single Cu adatom on a pseudomorphic two-layer Ni film on Cu(100) | transition-state theory on r2SCAN+rVV10 with PBEsol's prefactor (remark: not checked against measurements; the added element's arrangement is assumed) | surface-diffusion hop rate per path, lowest-barrier direction, 25 °C 100 s⁻¹ | surface-diffusion hop rate per path, lowest-barrier direction, 100 °C 13000 s⁻¹ | surface-diffusion hop rate per path, lowest-barrier direction, 250 °C 3.5e+06 s⁻¹ | surface-diffusion hop rate per path, lowest-barrier direction, 400 °C 7.6e+07 s⁻¹